Crystal & Case & Theory & Remark & Δns in the atomic sphere relative to the same atom without the defect \\
\hline
non-crystalline In–Ga–Zn oxide with [In]:[Ga]:[Zn] = 1:3:2 & In atom (with a share of the trapped electrons; neighbours O at 2.07, 2.13 and 2.18 Å; nearest metal Zn at 2.80 Å; 1.58 Å from the defect) at an O vacancy (charge 0; the missing O was bonded to 1 In, 2 Ga and 1 Zn; nearest metals In at 1.6 Å, Ga at 2.0 Å, Zn at 2.1 Å, Ga at 2.2 Å and Zn at 3.6 Å) & r²SCAN & a learned potential made the glass & 0.15 \\